According to DFT (LDA), RbKMgSnTe4 (space group P4222) has a configurational energy (I222 ordering taken as zero) of 44.97 meV per atom.